compound  case  theory  remark  lowest segregation energy, referenced to a substitutional site in bulk Mo (negative values favour segregation) [eV]
Mg at the Mo Σ3 (111) symmetric tilt GB with [1-10] tilt axis (bcc)  0.69 nm² per solute atom  DFT-PBEsol  the same calculation in r2SCAN missed its lab check  -0.50